DFT results

Q: What does HSE06 give for complex of one oxygen vacancy and 2 hydrogen atoms near the a-ZrO₂/a-SiO₂ interface (1.2 Å into the a-ZrO₂ from interface 1) (remark: one site in one model; this method missed its lab check)?
A: The isotropic Zr-91 hyperfine coupling constant of the atom with the largest spin density, charge state +1 is -55.2 MHz.

Task: estimate the HSE06 result for an O vacancy near the interface of ZrO2/SiO2 on Si(001) (4.7 Å into the amorphous ZrO2 from interface 3, the second interface of SiO2 with ZrO2, at a site bonded to 3 Zr) (remark: one site in one model; this method missed its lab check).
Answer: isotropic Zr-91 hyperfine coupling constant of the atom with the largest spin density, charge state -1 31.8 MHz